Simulation summary

Co5Pd (space group P-3m1), at 5 GPa / r2SCAN / density of states N(E) averaged over approximately EF ± 0.2 eV 0.760 states/eV per atom / electron spin polarization in an energy window around EF -63.52 % / highest spin magnetic moment among all atomic sites 1.994 Bohr magnetons
Sr₂IrO₃ (space group Immm) / r2SCAN / density of states N(E) averaged over approximately EF ± 0.2 eV 0.255 states/eV per atom
ZrMoC2 (space group P63/mmc) / HSE12+SOC / density of states N(E) averaged over approximately EF ± 0.2 eV 0.021 states/eV per atom
Cu₂ZnPbS₂Se₂ (space group Fmm2), on the lattice of Cu2ZnGeS2Se2 / r2SCAN+SOC / density of states N(E) averaged over approximately EF ± 0.2 eV 0.164 states/eV per atom
Ti₂ZnGe₃ (space group Amm2) / HSE06 / density of states N(E) averaged over approximately EF ± 0.2 eV 0.377 states/eV per atom / Hill shear modulus 79.27 GPa / Young's modulus (Voigt–Reuss–Hill average) 195.4 GPa / Poisson's ratio (Voigt–Reuss–Hill average) 0.233 / vL (polycrystal) 5.814 km s⁻¹ / aggregate shear-wave velocity VS 3.432 km s⁻¹
CaTiSb₂ (space group R3m) / HSE12 / density of states N(E) averaged over approximately EF ± 0.2 eV 0.236 states/eV per atom / Fermi-surface average of vF 4.855 10⁵ m/s
LaPtGe (space group I4₁md) / SCAN+rVV10 / density of states N(E) averaged over approximately EF ± 0.2 eV 0.591 states/eV per atom
BaMg (space group Fd-3m) / r2SCAN-L / density of states N(E) averaged over approximately EF ± 0.2 eV 0.235 states/eV per atom